{"formula": "aqueous peracetic acid oxidizing the Ge-Ge bond of the SiGe model cluster Ge(GeH3)(SiH3)(OH)-GeH3", "case": "concerted oxidation with 3 additional explicit waters, etchant concentration 1 mol L⁻¹", "xc": "ωB97M-V/C-PCM//B3LYP-D4", "remark": "this method missed its lab check", "free-energy barrier relative to infinitely separated reactants, 2 Ge-O bonds form, Ge-Ge breaks, O-O breaks, H transfer, 25 °C [kJ/mol]": 126.6}